DFT results

[transition-state theory on ωB97M-V//r2SCAN+rVV10] methylated amorphous SiO2 (a model of SiOCH), with 2.8 Si-CH3 and 1.4 OH per nm², reaction OH* + CF3C2H4SH → C3H4F3S* + H2O, 1.45 nm² cell, gas at 10 Pa (remark: not checked against measurements; one patch of a glass that a learned potential made; the slab may have a lower form): Arrhenius activation energy of the gaseous product's desorption step, 250 °C = 0.23 eV, log10 k_des (k_des in s⁻¹) for the gaseous product at 250 °C = 12.2
[transition-state theory on r2SCAN+rVV10] a-Ta2O5 with a surface OH coverage of 4.7 per nm², reaction O-H* + MoOF4 → O-MoOF3* + HF, 1.27 nm² cell, gas at 10 Pa (remark: not checked against measurements; one patch of a glass that a learned potential made; the slab has a lower form; with estimated vibrations): Arrhenius activation energy of the gaseous product's desorption step, 250 °C = 0.67 eV, log10 A (s⁻¹) for desorption of the gaseous product at 250 °C = 17.4, log10 k_des (k_des in s⁻¹) for the gaseous product at 250 °C = 10.9
[transition-state theory on ωB97M-V//r2SCAN+rVV10] a-Si3N4 surface bearing 4.3 NH2 groups and 4.3 NH groups per nm², reaction [C2H4S2]H* + HfCl4 → [C2H4S2]HfCl3* + HCl at a full inhibitor layer of 1,2-ethanedithiol (bound by ethanedithiol + NH2* → C2H5S2* + NH3; 3.4 per nm²), less one molecule per cell,, 1.16 nm² cell, gas at 10 Pa (remark: not checked against measurements; its edge-sharing tetrahedra may be unusually reactive; one patch of a glass that a learned potential made; the reference layer relaxed to a lower form; the slab has a lower form; with estimated vibrations): Arrhenius activation energy of the gaseous product's desorption step, 250 °C = 0.51 eV, log10 k_des (k_des in s⁻¹) for the gaseous product at 250 °C = 10.8
[transition-state theory on optB88-vdW//r2SCAN+rVV10] a-Al2O3 with a surface OH coverage of 7.2 per nm², reaction C6H5S* + H* → PhSH at a full inhibitor layer of benzenethiol (bound by PhSH + OH* → C6H5S* + H2O; 2.7 per nm²), 1.11 nm² cell (remark: r2SCAN+rVV10 missed its lab check on layers' densities and losses; one patch of a glass that a learned potential made; other bonds change too; the reference surface relaxed to a lower form; the slab has a lower form): Arrhenius activation energy of the gaseous product's desorption step, 250 °C = 0.83 eV, log10 k_des (k_des in s⁻¹) for the gaseous product at 250 °C = 9.4
[transition-state theory on HSE06-D3(BJ)//r2SCAN+rVV10] amorphous TiO2 with 4.1 OH per nm², reaction O-H* + MoOF4 → O-MoOF3* + HF, 1.46 nm² cell, gas at 10 Pa (remark: not checked against measurements; one patch of a glass that a learned potential made): Arrhenius activation energy of the gaseous product's desorption step, 250 °C = 0.35 eV, log10 k_des (k_des in s⁻¹) for the gaseous product at 250 °C = 12.6
[transition-state theory on optB88-vdW//r2SCAN+rVV10] hydroxyl-covered (-111) face of monoclinic-phase HfO2 with 2.3 singly coordinated and 2.3 bridging OH species per nm², reaction O-H* + MoO2Cl2 → O-MoO2Cl* + HCl, 1.31 nm² cell, gas at 10 Pa (remark: not checked against measurements; with estimated vibrations): Arrhenius activation energy of the gaseous product's desorption step, 250 °C = 0.33 eV, log10 k_des (k_des in s⁻¹) for the gaseous product at 250 °C = 11.9
[transition-state theory on r2SCAN+rVV10] Cu2O(100) with 5.6 bridging OH per nm² (a model of copper's native oxide), reaction O-H* + MoF6 → O-MoF5* + HF, 1.43 nm² cell, gas at 10 Pa (remark: not checked against measurements; a structure isn't fully relaxed): Arrhenius activation energy of the gaseous product's desorption step, 250 °C = 0.67 eV, log10 A (s⁻¹) for desorption of the gaseous product at 250 °C = 15.0, log10 k_des (k_des in s⁻¹) for the gaseous product at 250 °C = 8.5
[transition-state theory on rev-vdW-DF2//r2SCAN+rVV10] clean Cu(111), reaction [C4H9S]* + MoO2Cl2 → Cl* + [C4H9S]MoO2Cl at a full inhibitor layer of butanethiol (bound by BuSH → C4H9S* + ½ H2; 6.1 per nm²), less one molecule per cell,, 1.48 nm² cell, gas at 10 Pa (remark: not checked against measurements; with estimated vibrations): Arrhenius activation energy of the gaseous product's desorption step, 400 °C = 0.91 eV, log10 k_des (k_des in s⁻¹) for the gaseous product at 400 °C = 11.4